Computed values

[DFT (r2SCAN)] CsNaSeF6 in P312, No. 149: mass density = 3.182 g/cm³, mean NN distance = 2.105 Å, unit-cell parameter a = 5.765 Å, cell length c = 6.326 Å, average Na-site bond length (6 nearest neighbors) = 2.301 Å
[DFT (r2SCAN)] Ba2Mg3Ge in R-3m: mass density = 3.868 g/cm³, mean NN distance = 3.295 Å, unit-cell parameter a = 6.191 Å, cell length c = 16.30 Å, average Ge-site bond length (6 nearest neighbors) = 3.252 Å
[DFT (r2SCAN)] CaY2O4 in Fd-3m, No. 227: mass density = 4.232 g/cm³, mean NN distance = 2.284 Å, unit-cell parameter a = 9.601 Å, average distance from Ca to its 4 nearest neighbors = 2.295 Å
[hybrid DFT (HSE06)] Sc4Te5Se in C2: mass density = 5.086 g/cm³, mean NN distance = 2.814 Å, unit-cell parameter a = 12.44 Å, cell length b = 7.183 Å, cell length c = 7.684 Å, lattice angle β of the conventional cell = 121.5 degrees